formula & symmetry & theory & remark & bulk modulus [GPa] \\
\hline
Hg$_2$Cd$_2$SeTe$_3$ & P3m1, trigonal & LDA & - & 47 \\
Al$_5$As$_2$Sb$_3$ & I$\bar{4}$m2, tetragonal & GGA-PBEsol & - & 60 \\
CoPdAs & F-43m & HSE & doubtful: a missing or small moment may come from starting with too little spin, or none & 174 \\
IrPTe & P2$_1$3, cubic & r²SCAN & - & 168 \\
SrKP & R$\bar{3}$m, rhombohedral & PET-OMat-S (machine-learned potential) & - & 26 \\
BaSb & P$\bar{6}$m2, hexagonal & r²SCAN & - & 29 \\
GaSr$_2$PO$_6$ & Fm$\bar{3}$m, cubic & GGA-PBEsol & - & 189 \\
AgRhCa & Imma, orthorhombic & MACE-MPA-0 (machine-learned potential) & - & 78 \\
MnP-type IrSi & Pnma & GGA-PBEsol & - & 237 \\
B3AlP3As & Amm2 & SevenNet-0 (machine-learned potential) & - & 108 \\
AlIn$_4$As$_5$ & R3m, rhombohedral & GGA-PBEsol & - & 58 \\
WTa & P4/nmm, tetragonal & r²SCAN & - & 254 \\
Ca$_2$RbKAsSb & P4mm, tetragonal & GGA-PBEsol & - & 21 \\
Ru$_3$TiB & Pm$\bar{3}$m, cubic & GGA-PBEsol & - & 264 \\
TiAg$_2$BeS$_4$ & I$\bar{4}$2m, tetragonal & GGA-PBEsol & - & 77 \\
Pb2SbI & R-3m & GGA-PBEsol & - & 36 \\